Calculated properties

According to PBEsol on HSE06 geometries, Te(Si)–V(Si) in diamond cubic Si (Fd-3m, No. 227) (charge -1, spin 1/2, about Cs symmetry, nucleus: Si with 4 Si at 2.36 to 2.39 Å, 4.05 Å from the atom with the most spin, mean of 2 alike) has a net unpaired spin inside the atomic Voronoi polyhedron of 0.027 electrons.

According to DD-PBE0 on HSE06 geometries, the point defect Ni(Hf) in baddeleyite-type HfO2 (charge -2, spin 1, about C1 symmetry, nucleus: Ni with 4 O at 1.97 to 2.20 Å, part of the defect and with the most spin) has a net unpaired spin inside the atomic Voronoi polyhedron of 1.752 electrons.

At the HSE level, interstitial C next to interstitial C in 4H-SiC (P63mc) (4H polytype, charge +1, spin 1/2, about Cs symmetry, nucleus: Si with 4 C at 1.86 to 1.89 Å, 2.8 Å from the atom with the most spin) shows a net unpaired spin inside the atomic Voronoi polyhedron of 0.021 electrons, an integrated s spin density inside the atomic PAW sphere of 0.004 electrons, an integrated p spin density inside the atomic PAW sphere of 0.012 electrons and a d-orbital spin population in the atom's PAW sphere of 0.002 electrons.